Simulation summary

Y2CS in R-3m by HSE06 -> calculated direct band gap 0.74 eV, calculated Eg^SOC 0.42 eV